silanol-terminated alpha-cristobalite SiO2 (101) surface, 4.9 OH nm⁻², all single silanols, etch step (*O)2SiF2 + HCl(g) + H2O(g) → (*O)SiClF2 + *OH + H2O(g) (HCl breaking the Si-O back bond, with H2O as the proton's relay; once the site has reacted with 1 HF), 1.63 nm² surface cell by rev-vdW-DF2//r²SCAN+rVV10 (remark: r2SCAN+rVV10 missed its lab check on barriers; a better way to the gas may need less; a higher saddle may lie on the way; the saddle covers only a later part of the step; the saddle covers only part of the step) → overall barrier including desorption (largest rise from any state to a later one) 1.28 eV
Cl-terminated Si(001)-(2×1), reaction SiH4(g) + Cl* → SiH3* + HCl(g) (exchange with a surface group; the two bonds swap partners) at a surface Si atom, 2.36 nm² surface cell by HSE06-D3(BJ)//r²SCAN+rVV10 (remark: not checked against measurements; includes a rearrangement after desorption; other bonds change too) → overall energy barrier including desorption (largest rise from any state to a later one) 1.86 eV